## niobium disilicide [P6222, no. 180], Mn_Si center
r²SCAN results
Mn Bader charge: 0.35 e
μ(Mn): 3.52 μB
defect relaxation volume: 3.7 Å^3
nearest Mn–Si separation: 2.56 Å
nearest Mn–Nb separation: 2.68 Å

## Ti2CN [I41/amd], Mn migration by the interstitial mechanism, an ordered alloy
r²SCAN results
Bader charge on Mn at the saddle point: 0.57 e
local magnetic moment on Mn in the transition state: 0.95 μB
transition-state relaxation volume: 17.8 Å^3
nearest manganese-nitrogen distance at the transition state: 1.82 Å
nearest manganese-carbon distance at the transition state: 1.86 Å
nearest manganese-titanium distance at the transition state: 2.01 Å